First-principles data

HZO in Pc, zirconium monovacancy, atomically ordered alloy | PBE0 (remark: v_Zr can rearrange into a lower defect) | (4-/2-) defect level above the top of the valence band: 2.32 eV
Sr₂NiUO₆ in P2₁/c, (010) face, outermost layer half a layer of O, subsurface half a layer of O and Sr, from the bulk band edges | r2SCAN+U | valence band maximum below the vacuum level: 5.99 eV
BaO₃ in Aea2, (011) face, outermost layer half a layer of O, subsurface 2 O, from the bulk band edges | HSE | electron affinity χ: 0.36 eV
half-Heusler DyNiBi, (100) face, outermost layer half a layer of Ni, subsurface DyBi, from the bulk band edges | HSE (remark: 4f levels left out) | valence band maximum below the vacuum level: 3.65 eV